## Y6Sb2As3Te (P-1), W substituting for Sb, 1 in 6
DFT-HSE06 results
DOS within ~0.4 eV of EF: 0.239 states/eV per atom

## cubic Co4InSe8 (F-43m), Sn-for-In substitution, substitution level 1/4
DFT-PBEsol results
DOS within ~0.4 eV of EF: 0.618 states/eV per atom

## φ-Mn3Al10, Zn-for-Mn substitution, substitution level 1/6
HSE03 results
DOS within ~0.4 eV of EF: 0.374 states/eV per atom
spin polarisation in the vicinity of the Fermi level: -5.80 %
largest local spin magnetic moment μ_spin: 3.586 μ_B

## tetragonal FePt2Ni (P4/mmm), neutral Fe antisite on the Pt site, simulation box of 32 atoms
DFT-PBEsol results
DOS within ~0.4 eV of EF: 0.867 states/eV per atom
spin polarisation in the vicinity of the Fermi level: -50.12 %
total magnetic moment per cell: 40.11 μ_B
largest local spin magnetic moment μ_spin: 3.171 μ_B